Lu3NbO7 [P-1]
functional: r²SCAN
Pugh's ductility index (B/G): 1.97
speed of longitudinal sound waves: 5.73 km s⁻¹
shear wave velocity: 3.15 km s⁻¹
average sound speed v_avg: 3.51 km s⁻¹
characteristic Debye temperature Θ: 449 K
minimum lattice thermal conductivity: 1.2 W m⁻¹ K⁻¹

MgRuCuGa [F-43m]
functional: r²SCAN
R(450 nm): 42 %
R(550 nm): 49 %
R(633 nm): 55 %
R(650 nm): 57 %

ludwigite (BFeMg2O5)
functional: r2SCAN+U
n(Fe 3d) per atom summed over filled states: 5.6
Fe 3d-band center vs. VBM (occupied states): -5.99 eV
n(B 2p) per atom summed over filled states: 1.0
B 2p-band center vs. VBM (occupied states): -5.34 eV
n(O 2p) per atom summed over filled states: 5.2
O 2p-band center vs. VBM (occupied states): -3.30 eV

CdInSbSe [R3m]
functional: r2SCAN+rVV10
band gap pressure coefficient: 36.8 meV/GPa
calculated dE_g/d ln V: -1.77 eV
calculated change in the smallest direct energy gap per unit volumetric strain: -1.77 eV
B: 48.1 GPa